Relaxed structures from a DFT study of an O vacancy near the interface of Hf0.5Zr0.5O2/SiO2 on Si(001)

They can include metastable forms and reference structures, such as a clean host or a free molecule. Learned potentials proposed many of the starting structures, and made any amorphous part.

A periodic cell (H4Hf17O129Si122Zr16, charge +2), relaxed in HSE06:
288
Lattice="10.8885 0 0 0 10.8885 0 1.0861 -0.355 38.0228" pbc="T T T"
Si 1.826 2.31 0.116
O 8.308 8.024 0.181
O 2.215 0.726 0.283
Si 3.945 3.596 0.251
Si 1.998 6.899 0.338
Si 9.501 9.126 0.266
Si 4.158 9.135 0.355
Si 7.65 1.783 0.647
Si 7.164 6.938 0.57
Si 9.244 3.604 0.676
Si 0.289 8.045 1.547
Si 2.988 10.776 1.516
Si 5.665 2.65 1.624
Si 3.107 5.351 1.661
Si 8.571 10.819 1.715
Si 0.241 2.793 1.777
Si 8.304 5.358 1.83
Si 5.655 8.124 1.829
Si 1.594 9.473 2.944
Si 4.316 1.252 2.962
Si 9.815 6.737 3.014
Si 9.93 1.242 3.104
Si 6.932 4.014 3.127
Si 1.634 4.131 3.083
Si 4.37 6.694 3.136
Si 7.084 9.534 3.063
Si 2.981 2.661 4.35
Si 5.685 -0.035 4.402
Si 8.433 2.635 4.359
Si 0.264 5.445 4.445
Si 2.954 8.122 4.358
Si 8.449 8.118 4.375
Si 5.685 5.377 4.538
Si 0.335 10.778 4.458
Si 7.059 1.321 5.749
Si 9.78 4.025 5.742
Si 4.332 9.468 5.749
Si 1.664 1.309 5.772
Si 4.292 4.002 5.795
Si 1.61 6.807 5.778
Si 7.102 6.769 5.789
Si 9.792 9.461 5.772
Si 3.009 -0.041 7.142
Si 8.419 -0.047 7.093
Si 0.262 2.669 7.105
Si 5.704 2.676 7.118
Si 2.954 5.417 7.113
Si 8.447 5.39 7.139
Si 5.71 8.126 7.123
Si 0.252 8.124 7.152
Si 4.375 1.325 8.5
Si 9.766 1.316 8.461
Si 7.049 4.037 8.481
Si 1.603 4.066 8.467
Si 4.338 6.754 8.476
Si 9.791 6.761 8.514
Si 1.619 9.487 8.487
Si 7.077 9.498 8.477
Si 11.106 -0.061 9.813
Si 5.748 -0.024 9.849
Si 3.007 2.739 9.806
Si 8.397 2.666 9.834
Si 5.697 5.401 9.842
Si 2.999 8.136 9.838
Si 11.147 5.401 9.862
Si 8.415 8.134 9.854
Si 1.611 1.343 11.051
Si 4.362 4.064 11.25
Si 9.727 4.052 11.175
Si 1.631 6.782 11.198
Si 7.031 6.781 11.2
Si 4.401 9.496 11.18
Si 9.752 9.498 11.245
Si 7.074 1.319 11.268
Si 3.018 0.055 12.381
Si 11.105 2.622 12.405
Si 5.724 2.694 12.635
Si 8.386 5.436 12.553
Si 3.016 5.482 12.582
Si 5.725 8.145 12.614
Si 11.156 8.139 12.557
Si 8.377 -0.075 12.675
Si 1.569 4.014 13.677
Si 1.713 9.579 13.722
Si 4.323 1.286 13.913
Si 9.825 1.3 13.906
Si 9.772 6.795 13.915
Si 7.054 4.099 14.001
Si 4.297 6.89 14.035
Si 7.044 9.45 14.131
Si 2.661 2.5 15.039
Si 10.977 5.156 15.038
Si 0.604 0.166 15.131
Si 8.767 2.952 15.163
Si 3.322 8.752 15.2
Si 5.139 10.371 15.211
Si 5.901 5.743 15.298
Si 8.281 7.83 15.451
O 1.613 1.369 15.577
O 9.885 4.062 15.648
O 7.109 6.741 15.75
H 0.873 5.775 16.13
O 3.063 3.335 16.378
O 8.206 2.204 16.506
O 11.243 10.237 16.535
H 5.419 -0.094 16.613
O 5.177 5.385 16.717
O 2.541 8.654 16.676
O 8.935 8.1 16.95
Si 1.327 9.361 17.507
Si 2.609 3.399 17.923
O 6.509 3.539 17.942
Si 7.904 2.726 17.999
O 10.061 5.939 17.995
O 1.098 4.013 18.083
Si 5.343 4.638 18.123
Si 9.826 7.529 18.185
O 11.266 8.257 18.211
O 2.663 1.915 18.535
O 9.253 3.5 18.498
O 3.852 4.202 18.616
Si 10.528 4.52 18.627
O 1.984 10.268 18.682
O 7.544 1.504 18.97
O 5.941 5.565 19.321
Si 2.059 0.78 19.481
O 9.081 7.777 19.646
O 11.443 1.279 19.875
O 6.679 10.122 20.005
O 10.727 4.763 20.214
Si 7.551 0.588 20.276
O 9.13 0.275 20.553
O 2.923 0.643 20.842
Si 6.356 5.22 20.84
Si 10.42 1.063 21.075
O 7.813 4.616 21.172
Si 9.224 8.029 21.239
Hf 6.001 8.824 21.293
O 5.274 4.188 21.506
O 6.317 6.693 21.542
O 7.054 1.289 21.642
O 10.358 9.015 21.672
Zr 9.734 4.52 21.818
O 3.267 5.811 21.762
O 10.057 2.448 21.924
O 4.16 8.292 22.007
O 7.85 8.571 22.026
O 9.36 6.636 22.122
O 2.811 3.22 22.206
O 1.566 7.747 22.23
Si 3.885 4.404 22.26
O 11.142 0.36 22.357
Si 3.027 7.234 22.459
O 5.497 10.262 22.609
Hf 3.072 1.115 22.735
O 11.271 4.85 23.207
Zr 0.712 9.297 23.166
Zr 7.571 6.664 23.344
O 2.619 10.045 23.329
Hf 6.571 0.917 23.518
O 4.837 1.933 23.556
O 1.601 1.901 23.819
O 3.849 4.596 23.933
O 6.452 5.06 23.928
Hf 10.442 1.629 23.956
O 8.409 2.034 24.047
O 8.844 4.928 23.994
O 3.337 7.227 24.136
O 5.874 7.635 24.129
Hf 1.826 3.904 24.245
Zr 4.467 9.244 24.157
O 11.462 7.91 24.746
O 10.617 -0.179 24.774
Zr 10.411 6.101 24.77
O 8.688 7.491 24.838
O 6.237 10.227 24.938
Zr 7.511 3.671 25.083
Hf 5.021 5.975 25.074
O 3.717 0.388 25.178
O 10.982 3.126 25.329
O 6.535 1.766 25.532
O 1.36 5.554 25.523
Zr 4.499 2.281 25.704
O 2.678 3.106 26.009
O 5.579 4.088 26.049
Hf 2.145 7.387 26.076
O 3.695 8.827 26.08
O 6.639 6.397 26.447
O 3.749 6.077 26.64
O 8.619 9.796 26.595
O 9.747 6.064 26.66
Zr 6.851 -0.161 26.774
Hf 8.297 7.636 26.836
Hf 10.543 10.508 26.805
O 1.45 0.847 26.947
O 7.954 3.843 27.002
O 1.28 9.193 26.952
Zr 3.036 10.551 26.955
O 9.922 1.522 27.135
Hf 0.929 2.793 27.218
O 4.653 1.08 27.425
O 6.447 8.967 27.686
Zr 6.475 5.032 27.966
O 1.89 6.953 28.136
O 9.96 7.966 28.11
O 7.231 1.243 28.211
O 10.369 3.971 28.269
Hf 8.848 2.574 28.436
O 2.181 3.9 28.478
O 4.867 3.879 28.626
Zr 3.351 5.581 28.613
O 8.005 6.239 28.638
Hf 9.936 5.914 28.808
O 10.61 10.378 28.9
O 5.111 6.615 29.031
Zr 11.697 8.558 29.038
O 2.845 9.772 28.974
Zr 5.572 2.006 29.225
O 0.926 1.926 29.475
O 7.26 3.523 29.492
Hf 5.671 8.54 29.481
O 5.361 -0.216 29.733
O 3.693 1.695 30.004
O 11.037 6.963 30.193
O 9.229 1.92 30.332
Hf 2.288 3.082 30.338
O 7.296 8.385 30.431
Hf 3.565 -0.286 30.581
Zr 10.871 0.518 30.591
O 2.818 5.152 30.602
O 9.546 4.714 30.829
O 11.754 9.395 30.939
O 5.852 2.499 31.345
O 4.399 8.825 31.251
Zr 7.895 3.28 31.462
O 1.957 0.754 31.739
O 0.993 3.649 31.872
Si 7.677 8.469 31.993
Si 10.549 4.549 32.071
O 2.337 7.313 32.058
O 9.132 7.879 32.194
Hf 11.102 7.886 32.158
O 9.94 0.075 32.303
O 3.541 3.429 32.322
O 6.999 4.927 32.258
O 7.482 9.994 32.484
Si 4.831 2.509 32.601
Zr 2.554 5.267 32.61
O 7.878 1.717 32.724
O 4.24 0.996 32.819
O 11.266 5.828 32.75
O 6.526 7.634 32.812
O 4.651 6.078 32.946
Si 8.503 0.263 32.958
Hf 3.78 8.076 33.014
O 9.521 3.755 33.135
Si 6.283 6.039 33.146
Si 2.678 0.564 33.208
O 2.938 9.874 33.482
O 5.518 3.024 34.007
O 11.165 8.452 34.066
O 2.021 1.577 34.262
O 2.764 6.574 34.422
O 8.646 0.082 34.594
O 6.856 5.922 34.677
Si 9.421 3.532 34.759
O 1.864 4.269 34.879
O 8.014 2.677 35.245
O 10.714 2.681 35.208
Si 1.476 2.698 35.302
O 9.024 7.497 35.332
Si 6.183 2.688 35.416
O 9.18 4.927 35.438
Si 10.616 7.911 35.466
Si 1.947 5.825 35.592
Si 8.145 6.178 35.641
Si 7.961 0.961 35.702
O 6.334 1.088 35.693
O 11.408 6.515 35.834
O 2.162 2.301 36.688
O 5.624 3.496 36.658
O 10.884 8.984 36.671
O 2.667 5.678 37.01
O 8.617 0.826 37.108
O 7.604 6.107 37.15
H 5.932 9.319 37.168
H 10.674 3.678 37.326
O 4.139 7.679 37.815

A periodic cell (H4Hf17O129Si122Zr16, charge +1, net moment 1 μB), relaxed in HSE06:
288
Lattice="10.8885 0 0 0 10.8885 0 1.0861 -0.355 38.0228" pbc="T T T"
Si 4.142 3.766 0.22
O 8.355 8.125 0.206
Si 1.638 1.794 0.31
Si 9.517 9.26 0.262
Si 2.064 7.048 0.376
Si 4.148 9.394 0.426
Si 7.202 7.036 0.548
Si 7.687 1.844 0.642
Si 9.292 3.658 0.671
Si 0.305 8.152 1.543
Si 2.859 0.096 1.556
Si 5.737 2.726 1.641
Si 8.587 0.014 1.747
Si 3.137 5.433 1.651
Si 8.336 5.434 1.814
Si 5.671 8.251 1.801
Si 0.223 2.797 1.852
Si 4.32 1.36 2.97
Si 9.839 6.819 3.004
Si 1.586 9.562 2.974
Si 6.972 4.1 3.141
Si 1.671 4.18 3.062
Si 4.397 6.789 3.117
Si 7.104 9.603 3.079
Si 9.894 1.313 3.189
Si 5.683 0.038 4.397
Si 3.006 2.746 4.375
Si 8.42 2.713 4.414
Si 0.286 5.501 4.42
Si 2.963 8.195 4.357
Si 8.468 8.183 4.384
Si 0.334 -0.042 4.501
Si 5.702 5.464 4.53
Si 1.679 1.383 5.789
Si 7.043 1.385 5.773
Si 4.313 4.089 5.807
Si 9.8 4.1 5.754
Si 7.117 6.839 5.798
Si 1.621 6.865 5.77
Si 4.339 9.536 5.753
Si 9.797 9.517 5.8
Si 8.415 0.012 7.108
Si 0.271 2.735 7.121
Si 5.7 2.742 7.139
Si 2.961 5.485 7.123
Si 5.715 8.19 7.13
Si 3.014 0.019 7.155
Si 8.456 5.454 7.151
Si 0.261 8.17 7.162
Si 4.373 1.385 8.518
Si 9.77 1.373 8.47
Si 1.612 4.126 8.481
Si 7.059 4.094 8.494
Si 4.344 6.816 8.487
Si 9.798 6.816 8.53
Si 1.625 9.538 8.496
Si 7.079 9.555 8.493
Si 11.105 -0.014 9.822
Si 8.399 2.716 9.849
Si 3.004 2.791 9.824
Si 5.746 0.029 9.864
Si 11.148 5.449 9.878
Si 5.699 5.453 9.854
Si 3.001 8.188 9.853
Si 8.415 8.184 9.868
Si 1.608 1.39 11.064
Si 9.731 4.095 11.192
Si 1.632 6.827 11.212
Si 7.033 6.826 11.215
Si 4.402 9.544 11.195
Si 7.074 1.365 11.282
Si 4.363 4.112 11.264
Si 9.752 9.544 11.258
Si 3.011 0.095 12.394
Si 11.102 2.661 12.426
Si 5.719 2.734 12.65
Si 3.01 5.521 12.598
Si 8.381 5.471 12.569
Si 5.723 8.186 12.627
Si 11.151 8.177 12.57
Si 8.372 -0.036 12.689
Si 1.569 4.05 13.701
Si 1.71 9.613 13.733
Si 4.318 1.321 13.927
Si 9.821 1.332 13.921
Si 9.769 6.825 13.93
Si 7.051 4.131 14.019
Si 4.294 6.926 14.045
Si 7.042 9.485 14.148
Si 0.595 0.188 15.148
Si 2.655 2.523 15.059
Si 10.969 5.184 15.061
Si 8.757 2.974 15.185
Si 3.316 8.783 15.213
Si 5.133 10.405 15.226
Si 5.888 5.771 15.313
Si 8.274 7.854 15.463
O 1.603 1.392 15.586
O 9.875 4.087 15.662
O 7.095 6.771 15.759
H 0.862 5.803 16.153
O 3.056 3.336 16.407
O 8.196 2.209 16.518
O 11.236 10.255 16.548
H 5.413 -0.056 16.626
O 5.155 5.41 16.724
O 2.526 8.669 16.68
O 8.933 8.111 16.956
Si 1.315 9.374 17.523
O 6.486 3.551 17.913
Si 7.876 2.73 18.013
Si 2.592 3.399 17.953
O 10.056 5.941 17.999
O 1.078 4.008 18.09
Si 5.326 4.65 18.128
Si 9.813 7.529 18.198
O 11.252 8.266 18.217
O 9.23 3.504 18.501
O 2.655 1.921 18.578
O 3.835 4.217 18.626
Si 10.509 4.519 18.644
O 1.985 10.275 18.69
O 7.488 1.521 18.988
O 5.935 5.566 19.32
Si 2.057 0.774 19.521
O 9.045 7.763 19.64
O 11.435 1.258 19.9
O 6.644 10.108 19.999
O 10.709 4.754 20.226
Si 7.522 0.571 20.279
O 9.109 0.257 20.498
Si 6.348 5.207 20.841
O 2.918 0.616 20.875
Si 10.384 1.032 21.077
O 7.798 4.58 21.147
Si 9.195 8.004 21.239
Hf 5.981 8.816 21.31
O 5.258 4.174 21.49
O 6.32 6.679 21.54
O 10.351 8.971 21.639
O 7.051 1.239 21.666
O 3.242 5.777 21.734
Zr 9.71 4.486 21.833
O 10.023 2.418 21.917
O 4.142 8.255 21.977
O 7.835 8.57 22.034
O 9.321 6.606 22.109
O 2.82 3.173 22.213
O 1.547 7.714 22.201
Si 3.869 4.381 22.252
O 11.057 0.304 22.365
Si 3.007 7.201 22.438
O 5.436 10.257 22.615
Hf 3.097 1.069 22.782
O 11.256 4.802 23.201
Zr 0.684 9.247 23.16
O 2.582 9.995 23.32
Zr 7.555 6.638 23.358
Hf 6.559 0.876 23.553
O 4.851 1.927 23.599
O 1.572 1.845 23.785
O 3.822 4.594 23.914
O 6.44 5.025 23.904
Hf 10.415 1.577 23.963
O 8.385 2.001 24.047
O 8.827 4.887 23.983
O 3.318 7.204 24.111
O 5.857 7.608 24.124
Hf 1.819 3.847 24.236
Zr 4.434 9.206 24.163
O 11.443 7.844 24.721
O 10.595 -0.229 24.782
Zr 10.392 6.042 24.782
O 8.679 7.45 24.842
O 6.215 10.18 24.939
O 3.692 0.341 25.147
Zr 7.487 3.632 25.087
Hf 5.009 5.934 25.062
O 10.968 3.071 25.32
O 1.346 5.492 25.516
O 6.54 1.706 25.568
Zr 4.502 2.214 25.759
O 2.672 3.031 25.974
O 5.556 4.035 26.017
Hf 2.126 7.325 26.065
O 3.675 8.778 26.076
O 6.649 6.298 26.421
O 3.726 6.036 26.599
O 8.596 9.749 26.589
O 9.735 6 26.663
Zr 6.814 -0.234 26.801
Hf 8.267 7.583 26.845
Hf 10.51 10.448 26.814
O 1.426 0.784 26.93
O 1.242 9.125 26.927
O 7.937 3.763 27.003
Zr 3.002 10.484 26.956
O 9.899 1.465 27.143
Hf 0.901 2.727 27.221
O 4.659 0.938 27.423
O 6.466 8.851 27.655
Zr 6.447 4.945 27.974
O 1.862 6.875 28.117
O 9.933 7.914 28.104
O 7.22 1.144 28.255
O 10.35 3.921 28.272
Hf 8.826 2.515 28.449
O 2.205 3.769 28.429
O 4.865 3.7 28.575
Zr 3.318 5.474 28.586
O 7.988 6.171 28.633
Hf 9.921 5.869 28.813
O 2.758 9.699 28.935
O 10.593 10.318 28.916
O 5.147 6.441 28.959
Zr 11.694 8.507 29.03
Zr 5.541 1.873 29.28
O 0.891 1.883 29.438
O 7.234 3.444 29.514
Hf 5.695 8.39 29.478
O 5.314 10.501 29.755
O 3.679 1.527 30.018
O 11.029 6.949 30.201
O 9.223 1.874 30.346
Hf 2.305 2.976 30.33
O 2.822 5.069 30.491
O 7.311 8.299 30.469
Zr 10.866 0.487 30.592
Hf 3.492 10.37 30.617
O 9.498 4.66 30.82
O 0.958 9.367 30.94
O 4.349 8.524 31.032
O 5.817 2.423 31.407
Zr 7.869 3.229 31.471
O 1.93 0.89 31.704
O 0.976 3.66 31.825
Si 7.675 8.417 32.03
Si 10.51 4.527 32.056
O 6.997 4.906 32.224
Hf 11.127 7.882 32.193
O 9.898 0.002 32.278
O 3.533 3.415 32.254
O 9.134 7.848 32.253
O 2.338 7.214 32.357
O 7.448 9.939 32.526
Zr 2.471 5.186 32.591
O 7.869 1.672 32.735
Si 4.816 2.559 32.684
O 11.165 5.832 32.716
O 6.475 7.596 32.84
O 3.121 9.884 32.859
Si 8.481 0.215 32.973
Si 2.655 0.525 33.137
O 4.667 5.983 33.078
Hf 3.969 7.995 33.067
O 4.168 1.158 33.166
O 9.56 3.697 33.159
Si 6.307 5.971 33.188
O 5.575 3.184 34.019
O 11.146 8.689 34.012
O 1.756 0.915 34.392
O 2.354 5.184 34.546
O 8.604 0.075 34.62
O 7.062 5.867 34.644
Si 9.53 3.486 34.787
O 3.31 7.629 34.912
O 8.06 2.72 35.239
O 10.69 2.474 35.262
O 9.187 7.499 35.331
Si 6.258 2.817 35.413
Si 10.712 8.132 35.448
O 9.39 4.907 35.472
Si 2.368 6.456 35.55
Si 1.401 2.013 35.555
Si 8.336 6.164 35.62
Si 7.949 1.013 35.702
O 6.327 1.211 35.698
O 11.732 6.938 35.829
O 5.858 3.682 36.686
O 10.809 9.223 36.676
O 1.775 1.269 36.962
O 2.852 5.922 36.999
O 8.585 0.87 37.122
O 7.74 6.144 37.117
H 5.916 9.579 37.238
H 10.826 3.703 37.34
O 3.973 2.416 37.883
O 4.179 7.885 37.963

A periodic cell (H4Hf17O129Si122Zr16), relaxed in HSE06:
288
Lattice="10.8885 0 0 0 10.8885 0 1.0861 -0.355 38.0228" pbc="T T T"
O 3.024 2.59 0.033
Si 4.187 3.709 0.233
O 8.501 8.066 0.214
Si 9.633 9.23 0.309
Si 1.918 1.466 0.443
Si 2.152 7.008 0.363
Si 9.417 3.511 0.537
Si 7.334 6.977 0.522
Si 4.306 9.29 0.473
Si 7.778 1.721 0.604
Si 5.859 2.677 1.605
Si 3.187 5.36 1.647
Si 0.424 8.107 1.57
Si 0.336 2.622 1.744
Si 8.488 5.314 1.719
Si 5.812 8.136 1.834
Si 3.099 10.822 1.75
Si 8.671 10.834 1.796
Si 4.51 1.313 3.03
Si 1.733 4.053 3.01
Si 9.941 6.724 2.973
Si 7.107 4.033 3.1
Si 4.483 6.694 3.115
Si 1.705 9.453 3.055
Si 7.207 9.517 3.115
Si 10.001 1.249 3.193
Si 5.821 -0.033 4.449
Si 8.527 2.648 4.412
Si 3.103 2.675 4.367
Si 0.377 5.394 4.394
Si 3.075 8.086 4.403
Si 8.579 8.085 4.384
Si 5.814 5.375 4.505
Si 0.433 10.781 4.519
Si 1.781 1.317 5.797
Si 7.171 1.318 5.8
Si 4.415 4.015 5.797
Si 9.892 4.03 5.761
Si 1.711 6.751 5.774
Si 7.207 6.759 5.795
Si 9.897 9.435 5.803
Si 4.439 9.465 5.774
Si 8.525 -0.066 7.126
Si 0.366 2.666 7.127
Si 5.792 2.668 7.141
Si 3.062 5.399 7.132
Si 5.814 8.115 7.139
Si 3.105 -0.052 7.166
Si 8.542 5.381 7.156
Si 0.358 8.083 7.158
Si 4.46 1.319 8.525
Si 9.868 1.304 8.483
Si 7.14 4.026 8.499
Si 1.703 4.053 8.491
Si 4.431 6.748 8.494
Si 9.88 6.748 8.534
Si 1.71 9.464 8.497
Si 7.168 9.487 8.502
Si 0.306 -0.086 9.833
Si 3.087 2.72 9.838
Si 5.828 -0.037 9.868
Si 8.48 2.647 9.852
Si 0.341 5.382 9.88
Si 5.779 5.385 9.862
Si 3.083 8.121 9.859
Si 8.499 8.117 9.877
Si 1.687 1.323 11.08
Si 9.804 4.034 11.194
Si 1.705 6.765 11.215
Si 7.107 6.765 11.221
Si 4.474 9.488 11.199
Si 7.149 1.304 11.288
Si 4.438 4.05 11.274
Si 9.83 9.481 11.268
Si 3.088 0.036 12.414
Si 11.168 2.599 12.43
Si 8.452 5.411 12.574
Si 3.079 5.462 12.605
Si 5.787 8.129 12.626
Si 11.224 8.112 12.579
Si 8.442 -0.096 12.694
Si 5.791 2.673 12.66
Si 1.627 3.996 13.703
Si 1.772 9.557 13.744
Si 4.385 1.274 13.949
Si 9.875 1.283 13.93
Si 9.83 6.77 13.939
Si 7.109 4.084 14.026
Si 4.349 6.886 14.048
Si 7.097 9.431 14.145
Si 0.647 0.135 15.147
Si 2.705 2.475 15.07
Si 11.028 5.129 15.071
Si 8.808 2.926 15.196
Si 3.369 8.741 15.238
Si 5.197 10.352 15.242
Si 5.936 5.73 15.312
Si 8.323 7.807 15.46
O 1.665 1.33 15.586
O 9.937 4.029 15.67
O 7.154 6.715 15.767
H 0.922 5.744 16.164
O 3.061 3.302 16.422
O 8.228 2.176 16.528
O 11.276 10.208 16.546
H 5.493 -0.12 16.642
O 5.164 5.392 16.708
O 2.577 8.644 16.708
O 8.974 8.099 16.945
Si 1.352 9.344 17.541
O 6.501 3.55 17.882
Si 7.882 2.718 18.013
Si 2.594 3.378 17.967
O 10.065 5.925 17.993
O 1.084 3.996 18.113
Si 5.332 4.637 18.118
Si 9.835 7.515 18.201
O 11.285 8.232 18.225
O 9.232 3.493 18.507
O 2.646 1.905 18.599
O 3.845 4.199 18.62
Si 10.511 4.509 18.66
O 1.991 10.262 18.709
O 7.46 1.523 18.987
O 5.928 5.559 19.305
Si 2.035 0.763 19.545
O 9.05 7.77 19.625
O 11.403 1.24 19.892
O 6.593 10.124 20.001
O 10.686 4.762 20.238
Si 7.481 0.579 20.286
O 9.069 0.269 20.499
Si 6.302 5.227 20.844
O 2.879 0.622 20.906
Si 10.346 1.046 21.075
O 7.749 4.597 21.156
Si 9.159 8.026 21.229
Hf 5.921 8.847 21.328
O 5.197 4.206 21.483
O 6.265 6.707 21.521
O 10.304 9.002 21.637
O 7.008 1.256 21.664
O 3.183 5.808 21.733
Zr 9.663 4.508 21.842
O 9.979 2.439 21.899
O 4.073 8.286 21.943
O 7.793 8.59 22.01
O 9.275 6.628 22.094
O 2.764 3.199 22.212
O 1.484 7.737 22.21
Si 3.809 4.41 22.252
O 11.015 0.332 22.369
Si 2.95 7.236 22.434
O 5.37 10.298 22.618
Hf 3.045 1.098 22.818
O 11.201 4.835 23.2
Zr 11.514 9.277 23.172
Zr 7.505 6.676 23.349
O 2.523 10.015 23.331
Hf 6.5 0.918 23.558
O 4.8 1.977 23.594
O 1.509 1.883 23.792
O 3.76 4.63 23.911
O 6.381 5.071 23.885
Hf 10.354 1.61 23.965
O 8.325 2.047 24.034
O 8.77 4.927 23.974
O 3.269 7.247 24.107
O 5.801 7.661 24.09
Hf 1.758 3.885 24.247
Zr 4.372 9.253 24.178
O 11.386 7.883 24.729
O 10.514 -0.196 24.773
Zr 10.333 6.082 24.787
O 8.624 7.499 24.821
O 6.151 10.23 24.938
Hf 4.947 5.982 25.047
O 3.624 0.397 25.129
Zr 7.425 3.678 25.083
O 10.895 3.114 25.312
O 1.287 5.535 25.52
O 6.482 1.753 25.564
Zr 4.437 2.264 25.764
O 2.607 3.071 25.977
O 5.495 4.084 25.99
Hf 2.07 7.369 26.083
O 3.605 8.835 26.082
O 6.583 6.349 26.386
O 9.655 6.044 26.647
O 3.675 6.082 26.594
O 8.516 9.797 26.588
Zr 6.741 -0.174 26.807
Hf 8.199 7.633 26.831
Hf 10.431 10.5 26.821
O 1.342 0.834 26.895
O 1.174 9.174 26.928
O 7.865 3.819 26.995
Zr 2.912 10.535 26.975
O 9.804 1.516 27.14
Hf 0.81 2.774 27.228
O 4.592 0.984 27.41
O 6.366 8.902 27.619
Zr 6.369 5.001 27.951
O 1.829 6.945 28.129
O 9.865 7.954 28.088
O 7.138 1.211 28.249
O 10.264 3.978 28.25
O 2.103 3.841 28.416
Hf 8.746 2.573 28.47
O 4.777 3.754 28.519
Zr 3.258 5.519 28.605
O 7.895 6.251 28.599
Hf 9.826 5.914 28.821
O 10.497 10.363 28.893
O 5.098 6.484 28.951
Zr 11.605 8.557 29.038
O 2.646 9.831 28.959
Zr 5.454 1.951 29.268
O 11.659 1.925 29.389
O 7.125 3.502 29.501
Hf 5.66 8.437 29.459
O 5.277 10.573 29.739
O 3.574 1.597 29.966
O 10.95 6.976 30.19
Hf 2.175 3.013 30.303
O 9.115 1.956 30.361
O 7.329 8.448 30.375
O 2.793 5.075 30.499
Zr 10.752 0.523 30.595
Hf 3.49 10.454 30.63
O 9.367 4.773 30.729
O 4.259 8.56 30.945
O 11.649 9.389 30.934
O 5.684 2.553 31.416
Zr 7.722 3.293 31.498
O 1.715 0.901 31.724
O 11.697 3.736 31.737
Si 10.353 4.612 31.985
Si 7.582 8.522 31.965
O 9.759 0.047 32.237
O 3.284 3.326 32.238
O 6.945 5.038 32.217
Hf 11.018 7.925 32.208
O 2.234 7.176 32.298
O 9.018 7.919 32.285
O 7.318 10.021 32.494
Si 4.591 2.477 32.632
Zr 2.305 5.162 32.592
O 6.292 7.695 32.614
O 4.068 0.932 32.689
O 11.032 5.873 32.706
O 7.751 1.727 32.764
O 2.899 9.777 32.756
Si 8.368 0.264 32.996
O 9.377 3.783 33.034
Hf 3.87 7.966 32.987
Si 2.53 0.428 33.075
O 4.606 5.995 33.09
Si 6.242 6.116 33.156
O 11.154 8.753 34.023
O 4.966 2.862 34.154
O 2.009 0.807 34.515
O 2.285 5.201 34.537
O 8.579 0.018 34.597
O 7.227 3.82 34.59
Si 8.83 3.788 34.594
O 6.979 6.379 34.597
O 3.244 7.658 34.861
O 9.292 5.166 35.25
Si 6.072 2.973 35.323
O 9.235 2.451 35.372
O 9.173 7.741 35.417
Si 2.335 6.481 35.53
Si 10.737 8.211 35.474
Si 8.277 6.414 35.57
Si 8.298 1.139 35.699
O 6.718 1.543 35.699
O 11.7 6.962 35.825
Si 1.227 0.91 35.994
O 5.631 3.727 36.684
O 10.957 9.265 36.734
O 2.444 0.521 37.036
O 2.86 5.958 36.971
O 7.76 6.232 37.094
O 8.641 0.63 37.167
H 10.9 3.548 37.185
H 6.042 9.544 37.306
O 4.308 7.818 37.986
